{"formula": "CuSbTe", "sg": "Pnma", "case": "Mn replacing Cu, 1 in every 8 substituted", "xc": "PBEsol+DMFT", "maximum long-time d-shell magnetic moment in the paramagnetic phase [Bohr magnetons]": 4.751, "maximum short-time (τ = 0) d-shell moment [Bohr magnetons]": 4.780}
{"formula": "V₂MnOs", "sg": "P4/mmm", "xc": "PBEsol+DMFT", "maximum long-time d-shell magnetic moment in the paramagnetic phase [Bohr magnetons]": 0.236, "maximum short-time (τ = 0) d-shell moment [Bohr magnetons]": 1.872, "quasiparticle mass enhancement 1/Z": 1.262}
{"formula": "MnRh₄NiGa₂", "sg": "P4/mmm", "xc": "PBEsol+DMFT", "maximum long-time d-shell magnetic moment in the paramagnetic phase [Bohr magnetons]": 3.894, "maximum short-time (τ = 0) d-shell moment [Bohr magnetons]": 4.014}
{"formula": "Cs₂AuMnBr₆", "sg": "I4/mmm", "case": "neutral antisite Au on the Cs sublattice, cell size N_atoms = 30", "xc": "PBEsol+DMFT", "maximum long-time d-shell magnetic moment in the paramagnetic phase [Bohr magnetons]": 4.379, "maximum short-time (τ = 0) d-shell moment [Bohr magnetons]": 4.453}
{"formula": "Nb3Au2", "sg": "I4/mmm", "case": "Pb substituting for Au, 1 in 10", "xc": "PBEsol+DMFT", "maximum long-time d-shell magnetic moment in the paramagnetic phase [Bohr magnetons]": 0.096, "maximum short-time (τ = 0) d-shell moment [Bohr magnetons]": 1.758}
{"formula": "VS₂N₃Cl₂", "sg": "P-1", "case": "neutral N vacancy (next to 1 S and 1 V), cell size N_atoms = 32", "xc": "PBEsol+DMFT", "maximum long-time d-shell magnetic moment in the paramagnetic phase [Bohr magnetons]": 1.225, "maximum short-time (τ = 0) d-shell moment [Bohr magnetons]": 1.909}
{"formula": "BaMnS₂O₈", "sg": "P321", "xc": "PBEsol+DMFT", "maximum long-time d-shell magnetic moment in the paramagnetic phase [Bohr magnetons]": 4.861, "maximum short-time (τ = 0) d-shell moment [Bohr magnetons]": 4.875}
{"formula": "V2MnPd6", "sg": "C2/m", "case": "(001) surface, 7.7 Å film", "xc": "PBEsol+DMFT", "maximum long-time d-shell magnetic moment in the paramagnetic phase [Bohr magnetons]": 3.999, "maximum short-time (τ = 0) d-shell moment [Bohr magnetons]": 4.082}
{"formula": "AuNiSb", "sg": "F-43m", "xc": "PBEsol+DMFT", "maximum long-time d-shell magnetic moment in the paramagnetic phase [Bohr magnetons]": 0.080, "maximum short-time (τ = 0) d-shell moment [Bohr magnetons]": 0.961, "quasiparticle mass enhancement 1/Z": 1.257}
{"formula": "ZrNi₁₂", "sg": "C2/m", "xc": "PBEsol+DMFT", "maximum long-time d-shell magnetic moment in the paramagnetic phase [Bohr magnetons]": 0.295, "maximum short-time (τ = 0) d-shell moment [Bohr magnetons]": 1.033}
{"formula": "Ca₅CoO₆", "sg": "C2/m", "xc": "PBEsol+DMFT", "maximum long-time d-shell magnetic moment in the paramagnetic phase [Bohr magnetons]": 2.927, "maximum short-time (τ = 0) d-shell moment [Bohr magnetons]": 2.941}
{"formula": "VSn₂TaSe₈", "sg": "P2/m", "case": "Sb replacing Se (next to 1 Sn and 2 Ta), 1 in every 16 substituted", "xc": "PBEsol+DMFT", "maximum long-time d-shell magnetic moment in the paramagnetic phase [Bohr magnetons]": 1.953, "maximum short-time (τ = 0) d-shell moment [Bohr magnetons]": 2.418}
{"formula": "NiFe₂Se₄", "case": "(001) film, thickness ≈ 10 Å", "xc": "PBEsol+DMFT", "maximum long-time d-shell magnetic moment in the paramagnetic phase [Bohr magnetons]": 1.961, "maximum short-time (τ = 0) d-shell moment [Bohr magnetons]": 2.437, "quasiparticle mass enhancement 1/Z": 2.862}
{"formula": "NbVGe₂Sb₂", "sg": "P4mm", "case": "neutral Nb vacancy, cell size N_atoms = 24", "xc": "PBEsol+DMFT", "maximum long-time d-shell magnetic moment in the paramagnetic phase [Bohr magnetons]": 0.213, "maximum short-time (τ = 0) d-shell moment [Bohr magnetons]": 1.907}
{"formula": "MoRuCoAl₉", "sg": "R3", "case": "Au replacing Co, 1 in every 4 substituted", "xc": "PBEsol+DMFT", "maximum long-time d-shell magnetic moment in the paramagnetic phase [Bohr magnetons]": 0.807, "maximum short-time (τ = 0) d-shell moment [Bohr magnetons]": 1.729}
{"formula": "Sc₃Zr₃MnSb₂", "sg": "P-62m", "xc": "PBEsol+DMFT", "maximum long-time d-shell magnetic moment in the paramagnetic phase [Bohr magnetons]": 1.098, "maximum short-time (τ = 0) d-shell moment [Bohr magnetons]": 2.310}
{"formula": "Mn₂Ga₅", "case": "(100) film, approximately 9 Å thick, with In on the outermost Ga sites", "xc": "PBEsol+DMFT", "maximum long-time d-shell magnetic moment in the paramagnetic phase [Bohr magnetons]": 2.695, "maximum short-time (τ = 0) d-shell moment [Bohr magnetons]": 3.076}
{"formula": "Co₃Sn₂", "sg": "R-3m", "case": "neutral Sn vacancy (6-fold site), cell size N_atoms = 30", "xc": "PBEsol+DMFT", "maximum long-time d-shell magnetic moment in the paramagnetic phase [Bohr magnetons]": 0.932, "maximum short-time (τ = 0) d-shell moment [Bohr magnetons]": 1.618}
{"formula": "RuCo₂Ni₂Al₅", "sg": "P4mm", "case": "(110) face, 4.1 Å thick", "xc": "PBEsol+DMFT", "maximum long-time d-shell magnetic moment in the paramagnetic phase [Bohr magnetons]": 0.624, "maximum short-time (τ = 0) d-shell moment [Bohr magnetons]": 1.450, "quasiparticle mass enhancement 1/Z": 1.703}
{"formula": "Fe₃PtNi₈", "sg": "P2/m", "case": "neutral antisite Pt on the Ni sublattice (site 5 of 5), cell size N_atoms = 24", "xc": "PBEsol+DMFT", "maximum long-time d-shell magnetic moment in the paramagnetic phase [Bohr magnetons]": 2.585, "maximum short-time (τ = 0) d-shell moment [Bohr magnetons]": 2.791}
{"formula": "RhAl₂", "sg": "I4/mmm", "xc": "PBEsol+DMFT", "maximum long-time d-shell magnetic moment in the paramagnetic phase [Bohr magnetons]": 0.031, "maximum short-time (τ = 0) d-shell moment [Bohr magnetons]": 1.119, "quasiparticle mass enhancement 1/Z": 1.064}
{"formula": "CrRh₃", "sg": "Pm-3m", "xc": "PBEsol+DMFT", "maximum long-time d-shell magnetic moment in the paramagnetic phase [Bohr magnetons]": 1.659, "maximum short-time (τ = 0) d-shell moment [Bohr magnetons]": 2.635}
{"formula": "TiCoGa₂", "sg": "Cmcm", "case": "(001) face, 6.2 Å thick", "xc": "PBEsol+DMFT", "maximum long-time d-shell magnetic moment in the paramagnetic phase [Bohr magnetons]": 0.242, "maximum short-time (τ = 0) d-shell moment [Bohr magnetons]": 1.644, "quasiparticle mass enhancement 1/Z": 1.295}
{"formula": "Hf₂NbCN₂", "sg": "I4mm", "case": "(110) face, 4.5 Å thick", "xc": "PBEsol+DMFT", "maximum long-time d-shell magnetic moment in the paramagnetic phase [Bohr magnetons]": 0.137, "maximum short-time (τ = 0) d-shell moment [Bohr magnetons]": 1.615, "quasiparticle mass enhancement 1/Z": 1.059}
{"formula": "Co5Pd4Ni", "sg": "P3m1", "case": "Pt substituting for Co (site 3 of 5), 20% Pt", "xc": "PBEsol+DMFT", "maximum long-time d-shell magnetic moment in the paramagnetic phase [Bohr magnetons]": 1.778, "maximum short-time (τ = 0) d-shell moment [Bohr magnetons]": 1.953}
{"formula": "Ru₂IrCo₂", "sg": "R3m", "case": "Au replacing Co (next to 6 Co and 6 Ru), 25% Au doping", "xc": "PBEsol+DMFT", "maximum long-time d-shell magnetic moment in the paramagnetic phase [Bohr magnetons]": 0.605, "maximum short-time (τ = 0) d-shell moment [Bohr magnetons]": 1.623}
{"formula": "Sr₆IrRhC₆P₄N₂", "sg": "Pm", "xc": "PBEsol+DMFT", "maximum long-time d-shell magnetic moment in the paramagnetic phase [Bohr magnetons]": 0.027, "maximum short-time (τ = 0) d-shell moment [Bohr magnetons]": 1.252}
{"formula": "TlSe-type InGaTe₂", "case": "Nb replacing Ga, 1 in every 8 substituted", "xc": "PBEsol+DMFT", "maximum long-time d-shell magnetic moment in the paramagnetic phase [Bohr magnetons]": 1.585, "maximum short-time (τ = 0) d-shell moment [Bohr magnetons]": 2.185}
{"formula": "Zr₂TiN", "sg": "Immm", "case": "(010) face, 6.1 Å thick", "xc": "PBEsol+DMFT", "maximum long-time d-shell magnetic moment in the paramagnetic phase [Bohr magnetons]": 0.211, "maximum short-time (τ = 0) d-shell moment [Bohr magnetons]": 1.615, "quasiparticle mass enhancement 1/Z": 1.113}
{"formula": "VPt3Se8", "sg": "P2/m", "case": "neutral Se-on-Pt antisite (site 2 of 3), 24-atom cell", "xc": "PBEsol+DMFT", "maximum long-time d-shell magnetic moment in the paramagnetic phase [Bohr magnetons]": 1.730, "maximum short-time (τ = 0) d-shell moment [Bohr magnetons]": 2.342}
{"formula": "Ta3Nb4N7", "sg": "Amm2", "xc": "PBEsol+DMFT", "maximum long-time d-shell magnetic moment in the paramagnetic phase [Bohr magnetons]": 0.045, "maximum short-time (τ = 0) d-shell moment [Bohr magnetons]": 1.570}
{"formula": "Ni₃CuAl₃", "sg": "R3m", "case": "(11-20) face, 5.3 Å thick", "xc": "PBEsol+DMFT", "maximum long-time d-shell magnetic moment in the paramagnetic phase [Bohr magnetons]": 0.622, "maximum short-time (τ = 0) d-shell moment [Bohr magnetons]": 1.030, "quasiparticle mass enhancement 1/Z": 2.103}